reaction Rh(C2H4)2(Cp)* + H* → Rh(C2H4)2* + CpH* on Rh(100) | harmonic transition-state theory on rev-vdW-DF2 (remark: this method missed its lab check on barriers; the path may rise further; the barrier may be far too high, as the path may not begin at the reactant's lowest pose; only an estimate, as no saddle converged) | log₁₀(k_−1/s⁻¹), reverse step, per site with θ = 1 for each reacting adsorbate, T = 300 °C 0.5
the reaction Ir(cyclo[CH2CH2CHCHCH2CHCHCH])(EtCp)* → Ir(EtCp)* + cyclo[CH2CH2CHCHCH2CHCHCH]* on Ir(100) | harmonic transition-state theory on RPBE//rev-vdW-DF2 (remark: DFT didn't follow the whole path) | log₁₀(k_−1/s⁻¹), reverse step, per site with θ = 1 for each reacting adsorbate, T = 300 °C -14.0
BH3* dissociation into BH2* + H* on the Mo(110) surface at an acac coverage of 2.3 nm⁻², 1.75 nm² cell, acac: acetylacetonate | harmonic transition-state theory on r²SCAN+rVV10//rev-vdW-DF2 (remark: the same calculation in rev-vdW-DF2 missed its lab check on clean surfaces' barriers; the layer rearranges into a higher form than its reference, and a lower one may exist; the layer has a lower arrangement that the search missed; the barrier may be too high, as the path starts above the reactants' lowest state) | log₁₀(k_−1/s⁻¹), reverse step, per site with θ = 1 for each reacting adsorbate, T = 300 °C 7.8
surface reaction SiH2I2* → SiHI2* + H* on silicon-terminated TaSi2(10-12) precovered with 3.9 N(CH3)2/nm², lateral cell area: 1.53 nm² | harmonic transition-state theory on RPBE//rev-vdW-DF2 (remark: the surface itself rearranges; the layer rearranges into a higher form than its reference, and a lower one may exist; the barrier may be far too high, as the top wasn't joined to the reactant; no saddle, as the path falls straight to the products) | log₁₀(k_−1/s⁻¹), reverse step, per site with θ = 1 for each reacting adsorbate, T = 300 °C 9.1
the reaction CH3CCCCH2* → CH3CC* + CH2C* on Al/Rh-terminated RhAl(110) precovered with 4.9 AlCl per nm², 1.01 nm² cell | harmonic transition-state theory on r²SCAN+rVV10//rev-vdW-DF2 (remark: the same calculation in rev-vdW-DF2 missed its lab check on clean surfaces' barriers) | log₁₀(k_−1/s⁻¹), reverse step, per site with θ = 1 for each reacting adsorbate, T = 300 °C 2.1
SiH3CH3* → SiH2CH3* + H* step on Co/Si-terminated CoSi(100) carrying 3.2 preadsorbed N,N'-dimethylacetamidinate (Me-amd) ligands per nm², 1.56 nm² cell, Me-amd: N,N'-dimethylacetamidinate | harmonic transition-state theory on RPBE//rev-vdW-DF2 (remark: the layer rearranges into a lower form than its reference; the layer has a lower arrangement that the search missed) | log₁₀(k_−1/s⁻¹), reverse step, per site with θ = 1 for each reacting adsorbate, T = 300 °C 5.5
surface I-transfer reaction Al(CH3CH(CH2)CH3)3* + ZrI4* → Al(CH3CH(CH2)CH3)3I* + ZrI3* on ZrAl3(110) (D023 structure, Al-terminated) | harmonic transition-state theory on r²SCAN+rVV10//rev-vdW-DF2 (remark: the same calculation in rev-vdW-DF2 missed its lab check on barriers; an adsorbate has partly split; only an estimate, as no saddle converged; a reactant or product has no intact minimum) | log₁₀(k_−1/s⁻¹), reverse step, per site with θ = 1 for each reacting adsorbate, T = 300 °C 5.3
the reaction SiH3CH3* → CH3* + SiH3* on Ni/Si-terminated NiSi(111) precovered with 1.9 Me-amd per nm², 1.54 nm² cell, Me-amd: N,N'-dimethylacetamidinate | harmonic transition-state theory on rev-vdW-DF2 (remark: this method missed its lab check on clean surfaces' barriers; the layer rearranges into a higher form than its reference, and a lower one may exist; the barrier may be too high, as the path starts above the reactants' lowest state; the search may have missed a lower arrangement of the layer; only an estimate, as no saddle converged) | log₁₀(k_−1/s⁻¹), reverse step, per site with θ = 1 for each reacting adsorbate, T = 300 °C -8.8
dissociation of adsorbed SiH3Cl into adsorbed SiH2Cl and H on the Si-terminated C54-TiSi2(111) surface precovered with 1.7 C6H6/nm², lateral cell area: 1.82 nm² | harmonic transition-state theory on r²SCAN+rVV10//rev-vdW-DF2 (remark: the same calculation in rev-vdW-DF2 missed its lab check on clean surfaces' barriers) | log₁₀(k_−1/s⁻¹), reverse step, per site with θ = 1 for each reacting adsorbate, T = 300 °C 8.3 | log₁₀ of the reaction probability per gas-surface collision at 300 °C, without blocking by the layer 0.0
CH2CH* → C2H2* + H* on Si/Ti-terminated Ti5Si3(0001) | harmonic transition-state theory on rev-vdW-DF2 (remark: this method missed its lab check on barriers; the program warned about an electronic state; no saddle, as the path falls straight to the products) | log₁₀(k_−1/s⁻¹), reverse step, per site with θ = 1 for each reacting adsorbate, T = 300 °C -3.6
the reaction SiHCl3* → SiHCl2* + Cl* on Si-terminated MnP-type RhSi(011) (axes b < a < c) precovered with 12.6 Si per nm², 1.58 nm² cell | harmonic transition-state theory on r²SCAN+rVV10//rev-vdW-DF2 (remark: the same calculation in rev-vdW-DF2 missed its lab check on clean surfaces' barriers; the surface itself rearranges; the search may have missed a lower arrangement of the layer; the saddle is mainly another motion than the bond's breaking) | log₁₀(k_−1/s⁻¹), reverse step, per site with θ = 1 for each reacting adsorbate, T = 300 °C 0.6
surface reaction Si3H8* → SiH3SiHSiH3* + H* on silicon-terminated NiSi2(111) precovered with 5.2 CH2CHCH2/nm², lateral cell area: 1.15 nm² | harmonic transition-state theory on RPBE//rev-vdW-DF2 (remark: the surface itself rearranges; the layer has a lower arrangement that the search missed; the layer rearranges into a lower form than its reference; the search may have missed a lower arrangement of the layer; the barrier may be too low, as DFT didn't follow the whole path) | log₁₀(k_−1/s⁻¹), reverse step, per site with θ = 1 for each reacting adsorbate, T = 300 °C 10.0
the reaction SiCl2* → SiCl* + Cl* on Si-terminated Mo3Si(110) precovered with 8.9 C per nm², 1.35 nm² cell | harmonic transition-state theory on RPBE//rev-vdW-DF2 (remark: the surface itself rearranges; the layer rearranges into a higher form than its reference, and a lower one may exist; the saddle has no imaginary mode on a rigid slab; may include a further rebuilding of the surface) | log₁₀(k_−1/s⁻¹), reverse step, per site with θ = 1 for each reacting adsorbate, T = 300 °C 6.1
dissociation of adsorbed Si3H8 into adsorbed SiH3SiH2SiH2 and H on Br-covered, Si-terminated tetragonal MoSi2(112) (6.5 Br nm⁻²), lateral cell area: 1.24 nm² | harmonic transition-state theory on r²SCAN+rVV10//rev-vdW-DF2 (remark: the same calculation in rev-vdW-DF2 missed its lab check on clean surfaces' barriers; the surface itself rearranges; the layer rearranges into a higher form than its reference, and a lower one may exist; the layer has a lower arrangement that the search missed) | log₁₀(k_−1/s⁻¹), reverse step, per site with θ = 1 for each reacting adsorbate, T = 300 °C 2.3
surface reaction SiHCl3* → SiHCl2* + Cl* on silicon-terminated NbSi2(10-12) precovered with 3.9 N(CH3)2/nm², lateral cell area: 1.53 nm² | harmonic transition-state theory on optB88-vdW//rev-vdW-DF2 (remark: the same calculation in rev-vdW-DF2 missed its lab check on clean surfaces' barriers; the surface itself rearranges; the layer rearranges into a higher form than its reference, and a lower one may exist; the barrier may be too low, as DFT didn't follow the whole path) | log₁₀(k_−1/s⁻¹), reverse step, per site with θ = 1 for each reacting adsorbate, T = 300 °C 1.2
the reaction Ru(CH3)Cp(CO)2* + H* → Ru(CH3)(CO)2* + CpH* on Ru(0001) | harmonic transition-state theory on rev-vdW-DF2 (remark: this method missed its lab check on barriers; a ligand is bound by another atom than usual; only an estimate, as no saddle converged) | log₁₀(k_−1/s⁻¹), reverse step, per site with θ = 1 for each reacting adsorbate, T = 300 °C 2.1
the reaction AlH(CH3)2* → Al(CH3)2* + H* on Al/Ni-terminated NiAl(110) precovered with 2.4 dmap per nm², 1.64 nm² cell, dmap: 1-dimethylamino-2-propoxide | harmonic transition-state theory on r²SCAN+rVV10//rev-vdW-DF2 (remark: the same calculation in rev-vdW-DF2 missed its lab check on clean surfaces' barriers; the layer rearranges into a higher form than its reference, and a lower one may exist; the layer rearranges into a lower form than its reference; the layer has a lower arrangement that the search missed; only an estimate, as no saddle converged) | log₁₀(k_−1/s⁻¹), reverse step, per site with θ = 1 for each reacting adsorbate, T = 300 °C 11.8
reaction Al(acac)(CH3)2* → Al(acac)(CH3)* + CH3* on Al/Cu-terminated θ-CuAl2(101), acac: acetylacetonate | harmonic transition-state theory on RPBE//rev-vdW-DF2 | log₁₀(k_−1/s⁻¹), reverse step, per site with θ = 1 for each reacting adsorbate, T = 300 °C 1.6 | log10 of the probability of reaction per surface impingement from the gas at 300 °C -19.7
reaction Ni(EtCp)2* → Ni(cyclo[C(CHCH3)CHCHCHCH])(EtCp)* + H* on Ni-terminated δ-Ni2Si(100) (axes b < a < c) | harmonic transition-state theory on rev-vdW-DF2 (remark: this method missed its lab check on barriers; an adsorbate's ring lies on the surface, and has nearly left its metal) | log₁₀(k_−1/s⁻¹), reverse step, per site with θ = 1 for each reacting adsorbate, T = 300 °C -13.1
Ta(CH3OH)(CH3O)4(NH2)* decomposition to Ta(CH3O)4(NH2)* and CH3OH* over the N-terminated (10-11) facet of epsilon-TaN | harmonic transition-state theory on rev-vdW-DF2 (remark: this method missed its lab check on barriers; a bond is so stretched that an adsorbate may be little more than its pieces) | log₁₀(k_−1/s⁻¹), reverse step, per site with θ = 1 for each reacting adsorbate, T = 300 °C -3.0
the reaction Al(CH3)2Cl* → Al(CH3)2* + Cl* on Co(0001) | harmonic transition-state theory on rev-vdW-DF2 (remark: this method missed its lab check on barriers; it probably has a faster way to split; only an estimate, as no saddle converged; a reactant or product has no intact minimum; further bonds break past the saddle) | log₁₀(k_−1/s⁻¹), reverse step, per site with θ = 1 for each reacting adsorbate, T = 300 °C 0.4
elementary step MoI4* → MoI3* + I* on β-Mo2N(001) (Mo/N termination) | harmonic transition-state theory on RPBE//rev-vdW-DF2 (remark: the program warned about an electronic state; it probably has a faster way to split; no saddle, as the path falls straight to the products; a reactant or product has no intact minimum; further bonds break past the saddle) | log₁₀(k_−1/s⁻¹), reverse step, per site with θ = 1 for each reacting adsorbate, T = 300 °C 11.5
splitting of Pt(CH3)(CO)2* into co-products Pt(CO)2* and CH3* on the (111) face of platinum | harmonic transition-state theory on rev-vdW-DF2 (remark: this method missed its lab check on barriers; the barrier may be too low, as DFT didn't follow the whole path; an earlier saddle may be higher) | log₁₀(k_−1/s⁻¹), reverse step, per site with θ = 1 for each reacting adsorbate, T = 300 °C 6.3
reaction Hf(CH3)2Cp2* → Hf(CH2)(CH3)Cp2* + H* on Hf/N-terminated HfN(100) | harmonic transition-state theory on rev-vdW-DF2 (remark: this method missed its lab check on barriers; the barrier may be too low, as DFT didn't follow the whole path) | log₁₀(k_−1/s⁻¹), reverse step, per site with θ = 1 for each reacting adsorbate, T = 300 °C -0.6 | log10 of the probability of reaction per surface impingement from the gas at 300 °C -5.1